[PBE] pyrite palladium diselenide(010) surface, film 12.5 angstroms in thickness (remark: doubtful): mean density of states in a window of roughly ±0.2 eV centred on EF = 0.489 states/eV per atom